When gaseous YBr2(NH2) (name: amidodibromoyttrium) is calculated with ωB97M-V//ωB97X-D3(BJ), the Y 5s share of the extra electron's orbital in the relaxed anion is 45 %, the Y 4d share of the extra electron's orbital in the relaxed anion is 29 %, the share of the extra electron's orbital in the relaxed anion that lies outside the free atoms' occupied shells is 23 % and the root-mean-square radius of the extra electron's orbital in the relaxed anion is 2.3 Å.

We ran HSE06 on r2SCAN geometries on an O atom (neighbours Zn at 1.99 Å (which has 4 O), Zn at 2.01 Å (4 O), Zn at 2.02 Å (3 O), In at 2.16 Å (6 O); 2.89 Å from the defect) at an O vacancy (charge +1; the missing O was bonded to 1 In and 2 Zn; nearest metals Zn at 1.7 Å, Zn at 1.9 Å, In at 2.4 Å, In at 3.4 Å and Zn at 3.6 Å) in amorphous indium-zinc oxide (1:1 In:Zn) (remark: a learned potential made the glass; it may ionize in a larger cell; this form is never the stable one in HSE06) and found that its net s spin on the atom (in its PAW sphere) is 0.004 electrons and its net p spin on the atom (in its PAW sphere) is 0.028 electrons.

We ran scalar-relativistic r2SCAN on the H + In system (two neutral atoms in free space) (most stable electronic state found within the spin-unrestricted approach) and found that its net number of unpaired spins (0.05 Å apart) is 2, its net number of unpaired spins (0.07 Å apart) is 2, its net number of unpaired spins (0.1 Å apart) is 2, its net number of unpaired spins (0.125 Å apart) is 2, its net number of unpaired spins (0.15 Å apart) is 2 and its net number of unpaired spins (0.2 Å apart) is 2.

We ran PBE0-D3(BJ)//ωB97X-D3(BJ) on the Li + H dissociation channel of the isolated LiH molecule (remark: not checked against measurements) and found that its bond dissociation energy at 0 K is 2.17 eV.

When an In atom (with a share of the trapped electrons; neighbours O at 2.11, 2.18, 2.18 and 2.46 Å; nearest metal In at 2.84 Å; 4.25 Å from the defect) at interstitial H (charge -1; as a hydroxyl; nearest metals Zn at 2.4 Å, Zn at 2.5 Å, In at 2.6 Å, Zn at 3.0 Å and Ga at 3.4 Å) in InGaZnO4 in the amorphous state is calculated with HSE06 ΔSCF on r2SCAN geometries (remark: not checked against measurements; a learned potential made the glass; metals trap two of the electrons, and in HSE06 such forms are almost never as stable as charge +1; without the cell's charged background, about 0.2 eV higher per unit of positive charge), the core-level In 3d binding-energy shift (relative to its element's mean in the defect-free film) is -0.47 eV.

When Pd_Co in CoSi2 (No. 225) is calculated with PBEsol + defect scattering theory (remark: not checked against measurements), the residual resistivity in the dilute limit is 3.64 μΩ cm per at.%.

When La_B in BN (No. 216) (chemical potentials referenced to the elemental phases) is calculated with r2SCAN with HSE06 band edges (remark: not converged with the cell's size; not checked against measurements), the formation energy with Fermi level in mid gap is 14.14 eV and the most stable charge with Fermi level in mid gap is 0.00 e.

We ran r2SCAN molecular dynamics on the recoil ejection of F from the surface of clean W(110) surface after addition of 1.2 F/nm² (PKA: outermost F with 2 F–W bonds to the surface, direction: outward normal, cell: 0.85 nm², temperature: 0 K) (remark: this method missed its lab check on differences between elements' cohesive energies; the fragment may still share charge with the slab where its flight was stopped) and found that its threshold recoil energy is 5.16 eV and its ratio of the threshold recoil energy to the frozen-atom removal energy is 1.01.

We ran r2SCAN+rVV10//rev-vdW-DF2 on Mo(CH2CHCH2)Cp(CO)2 adsorbed on Mo(110) precovered with 4.6 NH per nm² (1.75 nm² cell) (remark: the same calculation in rev-vdW-DF2 missed its lab check on clean surfaces) and found that its adsorption energy (negative if bound) is -5.25 eV.

We ran LAK on r2SCAN geometries on an O atom (neighbours Ga at 1.83 Å (which has 4 O), Zn at 1.96 Å (5 O), In at 2.07 Å (6 O); 2.33 Å from the defect) at an O vacancy (charge +1; the missing O was bonded to 2 Ga and 1 Zn; nearest metals Ga at 1.5 Å, Ga at 1.6 Å, Zn at 3.0 Å, Zn at 3.1 Å and Zn at 3.5 Å) in amorphous In-Ga-Zn-O (In:Ga:Zn = 1:3:6) (remark: a learned potential made the glass; this form is never the stable one in HSE06) and found that its net s spin on the atom (in its PAW sphere) is 0.006 electrons and its net p spin on the atom (in its PAW sphere) is 0.056 electrons.

When the reaction Hhfac* → hfac* + H* on Ir(211) (Hhfac: hexafluoroacetylacetone (enol), hfac: hexafluoroacetylacetonate) is calculated with RPBE//rev-vdW-DF2 (remark: not checked against measurements), the reaction energy (each species adsorbed separately) is -0.55 eV.

We ran ωB97M-V/SMD//B3LYP-D4 on the aqueous oxidation of the Si-Si bond of SiH(OSiH3)(SiH3)-SiH3 (a cluster model of silicon's native oxide) by HO2⁻ (multistep oxidation in 1 M etchant with 3 extra explicit solvent waters) (remark: this method missed its lab check) and found that its electronic energy of the reactant complex relative to the separated reactants is -26.7 kJ/mol, its electronic energy of the first transition state relative to the separated reactants (Si-O forms) is -36.2 kJ/mol, its electronic energy of the intermediate relative to the separated reactants (adduct) is -73.0 kJ/mol, its electronic energy of the second transition state relative to the separated reactants (Si-O forms, Si-Si breaks, O-O breaks and H transfer) is -50.1 kJ/mol and its electronic energy of the product complex relative to the separated reactants is -593.0 kJ/mol.

When vacancy-trapped nitrogen in Ni (No. 225) (FM state, N 5-fold coordinated to Ni) is calculated with PBEsol on rescaled RPBE geometries (remark: not checked against measurements), the binding energy of interstitial N to the vacancy (positive if they attract, without zero-point energy) is 0.39 eV and the binding energy of interstitial N to the vacancy (positive if they attract, with zero-point energy from RPBE) is 0.39 eV.

When CF3OCF2⁺ formation from gas-phase CF3OCF3 (e⁻ + CF3OCF3 → CF3OCF2⁺ + F + 2e⁻) (parent molecule: bis(trifluoromethyl) ether) is calculated with PBE0-D3(BJ)//ωB97X-D3(BJ), the thermochemical threshold energy at 0 K is 13.37 eV.

When the splitting of SiH3OH* into SiH3* and OH* on the Mo3Si(110) surface with silicon as the outermost layer is calculated with rev-vdW-DF2 (remark: not checked against measurements), the reaction energy (each species adsorbed separately) is 0.24 eV.

When the gas-phase reaction e + Rh(OH)3 → OH⁺ + Rh(OH)2 + 2e is calculated with CCSD(T)//ωB97X-D3(BJ) (remark: not checked against measurements; a large triples correction), the thermochemical threshold energy at 0 K is 15.82 eV.